First-principles data

When a surface Cu atom (bonded to 9 Cu, and to N of the adsorbate; 0.2 Å above the adsorbate-free surface's top heavy atom; one of 4 alike) beside the adsorbed product of the step Ti(NMe2)3* → Ti(NMe2)2* + NMe2* (earlier: Ti(NMe2)4 dissociates at its bond to NMe2) on clean Cu(111) surface (coverage 1.14 × 10¹⁴ cm⁻²) is calculated with PBEsol ΔSCF on r²SCAN+rVV10 geometries (remark: its lab check passed, but had no case like this; the product may have lower forms), the core-level Cu 2p3/2 binding energy (from the Fermi level, calibrated to one measured line) is 932.47 eV and the core-level Cu 2p3/2 binding-energy shift (relative to the substrate's own line) is -0.34 eV.